Simulation summary

At the GGA-PBE level, the (001) surface of In (Im-3m) (11.4 Å film) shows an average nearest-neighbor distance ⟨dNN⟩ of 3.258 Å, an extent of the slab's atomic coordinates along the surface normal of 9.287 Å and a minimum interatomic distance of 3.256 Å.
According to PBE0@PBE, neutral antisite Sn on the Hf sublattice in HfSnO4 (Cmmm) (periodic cell with 24 atoms) has a calculated largest eigenvalue gap in the neighborhood of the Fermi level of 4.402 eV and a calculated E_LUMO − E_HOMO of 4.402 eV.
According to GGA-PBEsol, a neutral In monovacancy in a sheet of BiInSe3 (periodic cell with 35 atoms) (remark: doubtful) has a work function of 5.75 eV.
According to HSE06@PBE, GaAs (1 1 0) (16.0 Å thick layer) has an ionisation energy of 5.25 eV. In the lab, it shows an ionisation energy of 5.5 eV (zinc blende, single crystal, (110) face, cleaved in UHV).